Relaxed structures from a DFT study of these cases:
- MoO2Cl2 adsorbed on a full inhibitor layer of (dimethylamino)dimethyl(3,3,3-trifluoropropyl)silane (bound by SiMe2(C2H4CF3)(NMe2) → SiC7H15NF3* + ½ H2; 2.0 per nm²) on bare Mo(110)
- the reaction MoO2Cl2 → MoO2Cl* + Cl* at a full inhibitor layer of (dimethylamino)dimethyl(3,3,3-trifluoropropyl)silane (bound by SiMe2(C2H4CF3)(NMe2) → SiC7H15NF3* + ½ H2; 2.0 per nm²) on bare Mo(110)
- MoO2Cl2 adsorbed on a full inhibitor layer of (dimethylamino)dimethyl(3,3,3-trifluoropropyl)silane (bound by SiMe2(C2H4CF3)(NMe2) → SiC7H15NF3* + ½ H2; 2.0 per nm²), less one molecule per cell, on bare Mo(110)
- the reaction MoO2Cl2 → MoO2Cl* + Cl* at a full inhibitor layer of (dimethylamino)dimethyl(3,3,3-trifluoropropyl)silane (bound by SiMe2(C2H4CF3)(NMe2) → SiC7H15NF3* + ½ H2; 2.0 per nm²), less one molecule per cell, on bare Mo(110)

They can include metastable forms and reference structures, such as a clean host or a free molecule. Learned potentials proposed many of the starting structures, and made any amorphous part.

A slab (C14Cl2F6H30Mo89N2O2Si2), relaxed in r2SCAN+rVV10 with the first 44 atoms held:
147
Lattice="12.9631 0 0 -6.1003 11.8623 0 0 0 25" pbc="T T F"
Mo 6.482 0 6
Mo 9.15 0.539 6
Mo 11.819 1.078 6
Mo 1.525 1.618 6
Mo 4.194 2.157 6
Mo 6.863 2.696 6
Mo 9.532 3.235 6
Mo -0.762 3.774 6
Mo 1.906 4.314 6
Mo 4.575 4.853 6
Mo 7.244 5.392 6
Mo -3.05 5.931 6
Mo -0.381 6.47 6
Mo 2.288 7.01 6
Mo 4.957 7.549 6
Mo 7.625 8.088 6
Mo -2.669 8.627 6
Mo 0 9.166 6
Mo 2.669 9.706 6
Mo 5.338 10.245 6
Mo -4.957 10.784 6
Mo -2.288 11.323 6
Mo 0 0 8.223
Mo 2.669 0.539 8.223
Mo 5.338 1.078 8.223
Mo 8.007 1.618 8.223
Mo 10.676 2.157 8.223
Mo 0.381 2.696 8.223
Mo 3.05 3.235 8.223
Mo 5.719 3.774 8.223
Mo 8.388 4.314 8.223
Mo -1.906 4.853 8.223
Mo 0.763 5.392 8.223
Mo 3.431 5.931 8.223
Mo 6.1 6.47 8.223
Mo 8.769 7.01 8.223
Mo -1.525 7.549 8.223
Mo 1.144 8.088 8.223
Mo 3.813 8.627 8.223
Mo 6.482 9.166 8.223
Mo -3.813 9.706 8.223
Mo -1.144 10.245 8.223
Mo 1.525 10.784 8.223
Mo 4.194 11.323 8.223
Mo -0.775 3.763 10.449
Mo 1.97 4.258 10.382
Mo -0.434 6.482 10.439
Mo -4.971 10.784 10.448
Mo 9.141 0.533 10.464
Mo 11.823 1.086 10.452
Mo 1.52 1.607 10.465
Mo 4.216 2.137 10.47
Mo 6.862 2.703 10.457
Mo 9.545 3.256 10.467
Mo 4.594 4.845 10.454
Mo 7.272 5.406 10.471
Mo -3.046 5.939 10.481
Mo 2.291 7.001 10.463
Mo 4.937 7.545 10.473
Mo 7.612 8.08 10.459
Mo -2.702 8.611 10.458
Mo 0.029 9.161 10.471
Mo 2.662 9.711 10.463
Mo 5.325 10.245 10.46
Mo -2.284 11.323 10.454
Mo 0.384 11.861 10.471
Mo 0.805 5.311 12.381
Mo -1.21 10.276 12.547
Mo 2.691 0.477 12.602
Mo 5.356 1.096 12.637
Mo 7.99 1.642 12.569
Mo 10.705 2.178 12.581
Mo 3.066 3.275 12.598
Mo 5.675 3.791 12.603
Mo 8.374 4.316 12.588
Mo 6.006 6.495 12.581
Mo 3.779 8.649 12.593
Mo -3.894 9.639 12.559
Mo 4.201 11.345 12.582
Mo -6.086 11.843 12.582
Mo 0.401 2.606 12.665
Mo 3.38 5.96 12.728
Mo -1.542 7.579 12.662
Mo 1.111 8.166 12.659
Mo 6.494 9.154 12.657
Mo 1.504 10.855 12.746
Mo -1.918 4.77 12.815
Mo 8.803 7.036 12.766
O -0.106 7.706 14.325
C -1.567 11.758 14.375
C 5.823 7.998 14.473
H -1.691 10.617 14.472
Mo 0.273 5.821 14.556
H 5.653 6.871 14.579
O -1.382 5.003 14.727
H 3.566 0.231 14.82
Cl 1.358 3.357 14.854
H 4.892 8.371 14.942
H 8.462 1.257 15.191
Cl 2.683 6.357 15.188
N 8.557 7.015 15.165
H -4.289 10.171 15.223
N 1.354 11.227 15.189
H 9.064 4.963 15.251
H 7.312 5.29 15.258
H 3.413 11.703 15.31
H -2.795 8.386 15.434
H 6.598 11.354 15.364
H 6.475 2.461 15.515
H 2.567 9.525 15.462
C 8.552 0.259 15.631
C 8.28 5.629 15.629
H -2.378 6.671 15.622
H 0.839 9.197 15.594
Si 5.84 0.065 15.71
Si 7.235 8.148 15.695
H 3.984 2.439 15.843
C -3.135 7.427 15.823
C 1.618 9.914 15.838
C -4.957 9.836 16.028
C 6.033 1.838 16.301
F 5.226 4.66 16.257
C 6.984 10.935 16.303
F 1.851 0.68 16.543
H 8.57 0.356 16.726
C 4.669 2.406 16.697
H 8.282 5.569 16.724
H -3.265 7.498 16.912
H -4.332 9.692 16.918
H -1.002 9.871 16.917
H 1.691 10.023 16.928
H 6.119 10.582 16.873
C 0.711 0.205 17.097
F -0.139 1.237 17.211
H 6.708 1.867 17.162
C 4.766 3.814 17.21
C -0.88 10.926 17.171
H 6.084 6.655 17.344
C 6.623 7.602 17.381
H 4.188 1.82 17.483
H -1.864 11.307 17.46
F 3.579 4.286 17.619
H 5.928 8.353 17.769
H -0.228 10.99 18.045
H 7.432 7.51 18.111
F 5.617 3.926 18.257
F -5.062 11.684 18.354

A slab (C14Cl2F6H30Mo89N2O2Si2), relaxed in r2SCAN+rVV10 with the first 44 atoms held:
147
Lattice="12.9631 0 0 -6.1003 11.8623 0 0 0 25" pbc="T T F"
Mo 6.482 0 6
Mo 9.15 0.539 6
Mo 11.819 1.078 6
Mo 1.525 1.618 6
Mo 4.194 2.157 6
Mo 6.863 2.696 6
Mo 9.532 3.235 6
Mo -0.762 3.774 6
Mo 1.906 4.314 6
Mo 4.575 4.853 6
Mo 7.244 5.392 6
Mo -3.05 5.931 6
Mo -0.381 6.47 6
Mo 2.288 7.01 6
Mo 4.957 7.549 6
Mo 7.625 8.088 6
Mo -2.669 8.627 6
Mo 0 9.166 6
Mo 2.669 9.706 6
Mo 5.338 10.245 6
Mo -4.957 10.784 6
Mo -2.288 11.323 6
Mo 0 0 8.223
Mo 2.669 0.539 8.223
Mo 5.338 1.078 8.223
Mo 8.007 1.618 8.223
Mo 10.676 2.157 8.223
Mo 0.381 2.696 8.223
Mo 3.05 3.235 8.223
Mo 5.719 3.774 8.223
Mo 8.388 4.314 8.223
Mo -1.906 4.853 8.223
Mo 0.763 5.392 8.223
Mo 3.431 5.931 8.223
Mo 6.1 6.47 8.223
Mo 8.769 7.01 8.223
Mo -1.525 7.549 8.223
Mo 1.144 8.088 8.223
Mo 3.813 8.627 8.223
Mo 6.482 9.166 8.223
Mo -3.813 9.706 8.223
Mo -1.144 10.245 8.223
Mo 1.525 10.784 8.223
Mo 4.194 11.323 8.223
Mo 4.21 2.142 10.44
Mo 6.876 2.7 10.44
Mo 4.597 4.859 10.448
Mo 9.909 5.92 10.444
Mo -0.414 6.487 10.432
Mo 2.285 7.008 10.441
Mo 5.331 10.25 10.439
Mo 9.13 0.526 10.455
Mo 11.817 1.079 10.462
Mo 1.53 1.619 10.495
Mo 9.528 3.242 10.461
Mo -0.768 3.775 10.484
Mo 1.91 4.308 10.476
Mo 7.26 5.387 10.46
Mo 4.952 7.549 10.464
Mo 7.619 8.078 10.462
Mo -2.681 8.619 10.468
Mo 0.013 9.17 10.462
Mo 2.664 9.701 10.468
Mo -4.966 10.768 10.453
Mo -2.297 11.314 10.469
Mo 0.369 11.845 10.467
Mo -1.544 7.572 12.546
Mo 3.815 8.595 12.539
Mo 5.377 1.089 12.555
Mo 7.981 1.596 12.594
Mo 10.626 2.061 12.569
Mo 3.165 3.226 12.563
Mo 5.716 3.821 12.643
Mo 8.428 4.299 12.588
Mo 0.772 5.469 12.586
Mo 6.078 6.509 12.577
Mo 1.105 8.094 12.609
Mo -3.879 9.709 12.567
Mo -1.22 10.313 12.645
Mo 4.175 11.286 12.611
Mo 6.779 11.777 12.573
Mo 2.496 0.558 12.688
Mo -1.856 4.753 12.665
Mo 3.376 5.896 12.692
Mo 8.821 6.982 12.706
Mo 6.497 9.098 12.701
Mo 1.554 10.817 12.699
Mo 0.304 2.648 12.781
O 2.016 2.215 13.976
O -0.299 4.317 14
H 4.871 0.957 14.521
Mo 1.779 4.254 14.495
C -1.296 11.683 14.486
C 6.057 7.898 14.597
H 5.84 6.789 14.661
Cl 4.306 4.292 14.843
H 2.262 8.474 14.813
H 0.457 8.549 14.867
H -2.297 11.527 14.917
H 9.133 4.738 14.97
N 8.784 6.83 15.082
H 5.16 8.301 15.095
N 1.455 10.427 15.062
H 7.427 5.191 15.246
H -4.002 9.974 15.198
H 3.559 10.378 15.239
H -2.123 6.366 15.303
H -2.494 8.103 15.28
C 1.393 8.967 15.283
H 8.943 0.106 15.543
C 8.459 5.443 15.492
H 6.861 11.123 15.481
C -2.836 7.129 15.637
Si 7.527 7.974 15.741
C 2.708 10.9 15.701
Si -0.021 11.245 15.764
H 7.143 1.617 15.882
C -4.618 9.642 16.047
Cl 1.561 5.721 16.316
H 1.415 8.692 16.342
F 2.172 0.55 16.39
C 7.344 10.742 16.391
H 4.744 2.022 16.484
C 6.652 0.962 16.614
H 8.612 5.296 16.567
H -2.845 7.122 16.736
H -1.088 9.168 16.673
H 2.714 10.678 16.777
H -3.932 9.491 16.889
C 1.126 0.049 17.086
C -0.762 10.13 17.071
H 6.549 10.396 17.059
C 5.468 1.702 17.237
F 6.592 3.791 17.191
F 0.26 1.058 17.279
H 7.39 0.735 17.388
H 6.47 6.43 17.405
C 7.038 7.361 17.444
H -1.64 10.623 17.497
H 6.403 8.104 17.934
H -0.064 9.931 17.889
H 4.929 1.083 17.959
C 5.89 2.94 17.978
H 7.903 7.204 18.094
F -4.487 11.568 18.301
F 4.835 3.627 18.45
F 6.684 2.656 19.032

A slab (C14F6H30Mo88N2Si2), relaxed in r2SCAN+rVV10 with the first 44 atoms held:
142
Lattice="12.9631 0 0 -6.1003 11.8623 0 0 0 27.5" pbc="T T F"
Mo 6.482 0 6
Mo 9.15 0.539 6
Mo 11.819 1.078 6
Mo 1.525 1.618 6
Mo 4.194 2.157 6
Mo 6.863 2.696 6
Mo 9.532 3.235 6
Mo -0.762 3.774 6
Mo 1.906 4.314 6
Mo 4.575 4.853 6
Mo 7.244 5.392 6
Mo -3.05 5.931 6
Mo -0.381 6.47 6
Mo 2.288 7.01 6
Mo 4.957 7.549 6
Mo 7.625 8.088 6
Mo -2.669 8.627 6
Mo 0 9.166 6
Mo 2.669 9.706 6
Mo 5.338 10.245 6
Mo -4.957 10.784 6
Mo -2.288 11.323 6
Mo 0 0 8.223
Mo 2.669 0.539 8.223
Mo 5.338 1.078 8.223
Mo 8.007 1.618 8.223
Mo 10.676 2.157 8.223
Mo 0.381 2.696 8.223
Mo 3.05 3.235 8.223
Mo 5.719 3.774 8.223
Mo 8.388 4.314 8.223
Mo -1.906 4.853 8.223
Mo 0.763 5.392 8.223
Mo 3.431 5.931 8.223
Mo 6.1 6.47 8.223
Mo 8.769 7.01 8.223
Mo -1.525 7.549 8.223
Mo 1.144 8.088 8.223
Mo 3.813 8.627 8.223
Mo 6.482 9.166 8.223
Mo -3.813 9.706 8.223
Mo -1.144 10.245 8.223
Mo 1.525 10.784 8.223
Mo 4.194 11.323 8.223
Mo 5.338 10.256 10.446
Mo -4.965 10.775 10.444
Mo 9.138 0.534 10.462
Mo 11.815 1.079 10.461
Mo 1.525 1.616 10.465
Mo 4.202 2.161 10.454
Mo 6.856 2.696 10.458
Mo 9.525 3.238 10.458
Mo -0.764 3.773 10.465
Mo 1.908 4.309 10.456
Mo 4.58 4.851 10.455
Mo 7.258 5.396 10.47
Mo -3.047 5.929 10.454
Mo -0.381 6.478 10.46
Mo 2.281 7.002 10.454
Mo 4.962 7.553 10.47
Mo 7.621 8.083 10.462
Mo -2.669 8.618 10.461
Mo 0.016 9.169 10.469
Mo 2.668 9.704 10.475
Mo -2.281 11.324 10.462
Mo 0.374 11.858 10.471
Mo 3.821 8.601 12.537
Mo 2.61 0.554 12.556
Mo 5.355 1.093 12.642
Mo 8.001 1.616 12.593
Mo 10.679 2.155 12.595
Mo 0.374 2.708 12.605
Mo 3.048 3.25 12.593
Mo 5.7 3.776 12.601
Mo 8.38 4.302 12.596
Mo -1.883 4.828 12.567
Mo 0.762 5.384 12.597
Mo 3.405 5.9 12.591
Mo 6.043 6.479 12.615
Mo -1.514 7.576 12.589
Mo 1.127 8.061 12.616
Mo -3.856 9.697 12.562
Mo -1.186 10.29 12.642
Mo 4.216 11.339 12.592
Mo 6.843 11.846 12.584
Mo 8.809 7.008 12.693
Mo 6.508 9.139 12.673
Mo 1.579 10.812 12.699
C -1.174 11.566 14.544
H 4.643 0.801 14.597
C 6.095 7.966 14.576
H 5.873 6.851 14.664
H 2.271 8.468 14.8
H -2.105 11.127 14.932
H 9.184 4.833 15.008
H 0.49 8.653 14.967
H -3.985 10.069 15.047
N 8.83 6.923 15.073
H 5.207 8.377 15.084
N 1.601 10.466 15.078
H -2.448 8.209 15.234
H 3.703 10.33 15.213
H 7.483 5.283 15.297
H -2.078 6.473 15.266
C 1.466 9.017 15.326
H 9.159 0.091 15.495
C 8.517 5.545 15.523
H 6.855 11.187 15.459
C -2.787 7.238 15.605
H 7.521 1.689 15.721
Si 7.576 8.083 15.699
C 2.884 10.895 15.679
Si 0.183 11.366 15.775
H 5.331 2.596 15.88
C -4.547 9.754 15.942
F 2.205 0.722 15.95
C -5.507 10.875 16.324
C 6.875 1.165 16.432
H 1.55 8.762 16.389
H 8.686 5.433 16.599
H -2.782 7.244 16.705
H -3.807 9.617 16.74
C 1.306 0.236 16.837
C 5.671 2.054 16.769
H 2.904 10.698 16.761
H -0.91 9.45 16.955
F 0.451 1.231 17.12
H 4.81 1.49 17.143
H 6.762 10.576 17.115
H 7.47 0.982 17.334
C -0.454 10.398 17.25
H 6.559 6.589 17.431
C 7.098 7.537 17.43
F 7.04 3.848 17.493
C 5.98 3.076 17.823
H -1.229 10.985 17.753
H 6.436 8.284 17.878
F 4.943 3.91 18.033
H 0.323 10.183 17.989
F -4.098 11.839 17.971
H 7.961 7.436 18.093
F 6.275 2.509 19.013
